Computed values

AlN (aluminum nitride), substitutional Mg impurity at the Al site neighboring a substitutional Ca impurity at the Al site, charge 0, spin 1, about Cs symmetry
functional: PBEsol on HSE06 geometries
remark: the ground state is unsure
net spin on all the Al atoms: 0.03 electrons
net spin on all the Ca atoms: 0.09 electrons
net spin on all the Mg atoms: 0.00 electrons
net spin on all the N atoms: 1.88 electrons

θ-alumina, H interstitial defect neighboring a substitutional F impurity at the O site, charge -1, spin 1/2, on the O site with 3 Al at a mean 1.83 Å, about C1 symmetry
functional: HSE06
remark: this charge is never the stable one
net spin on all the Al atoms: 0.57 electrons
net spin on all the F atoms: 0.07 electrons
net spin on all the H atoms: 0.03 electrons
net spin on all the O atoms: 0.33 electrons